Simulation summary

According to GGA-PBEsol, MgZn2CdTe2Se2 in Pm has a transverse speed of sound in a polycrystal of 1.901 km/s and an elastic Debye temperature of 210.0 K. According to GGA-PBEsol, SnCo8 in I4/mmm has a transverse speed of sound in a polycrystal of 3.111 km/s and an elastic Debye temperature of 461.2 K. According to GGA-PBEsol, HfCu2Ba2Se3S2 in C2/m has a transverse speed of sound in a polycrystal of 2.115 km/s and an elastic Debye temperature of 247.2 K. At the MACE-MPA-0 (machine-learned potential) level, Sr2Ca2SiGeO8 in C2 shows a transverse speed of sound in a polycrystal of 3.161 km/s and an elastic Debye temperature of 426.4 K. At the GGA-PBEsol level, CdZn5MgS7 in Cm shows a transverse speed of sound in a polycrystal of 2.660 km/s and an elastic Debye temperature of 325.1 K. At the HSEsol level, Co2NbMg in P4/mmm shows a transverse speed of sound in a polycrystal of 3.409 km/s and an elastic Debye temperature of 457.6 K. According to GGA-PBEsol, Al5P2As3 in I-4m2 has a transverse speed of sound in a polycrystal of 3.617 km/s and an elastic Debye temperature of 428.8 K. According to PET-MAD-S 1.6 (machine-learned potential), Sn2AuAg7Sb2 in Fmm2 has a transverse speed of sound in a polycrystal of 1.187 km/s and an elastic Debye temperature of 145.6 K.